DFT results

We ran transition-state theory on HSE06-D3(BJ)//r²SCAN+rVV10 (no better than guessing on published processes) on the initial uptake of bis(2,4-dimethylpentadienyl)ruthenium with no inhibitor on Si(100)-(2×1):H with one H per dimer atom versus amorphous SiO₂ with 4.1 OH nm⁻² (10 Pa precursor partial pressure) (remark: r2SCAN+rVV10 missed its lab check on sticking probabilities; first steps on ideal surfaces, not a film's selectivity; one patch of a glass that a learned potential made; the slab has a lower form; this approach missed its lab check on selectivity; uptake on H-terminated Si may be too low; uptake on SiO2 is rough) and found that its uptake-rate ratio of hydrogen-passivated silicon to SiO₂ at 250 °C (log10 scale) is -7.5 and its uptake-rate ratio of hydrogen-passivated silicon to SiO₂ at 350 °C (log10 scale) is -6.7.